First-principles data

- B3Al3P5As (Pmm2), neutral P-on-Al antisite (next to 4 P), 24-atom cell, from the pure elements: DFT-PBE formation enthalpy 2.54 eV
- CoAgAs2 (P-3m1), (11-20) surface, 3.8 Å film: DFT-PBE surface energy per unit area 0.51 J/m2
- monoclinic Sc₃InGa₂N₆ (P2/m): DFT (r2SCAN) (remark: doubtful: it includes the strain energy of another functional's geometry) ΔH_f -1.09 eV/atom
- tetragonal LaC2 (I4/mmm): DFT-PBE electronic DOS in a window of about ±0.2 eV centered on the Fermi energy 0.348 states/eV per atom, average Fermi velocity 7.131 10⁵ m/s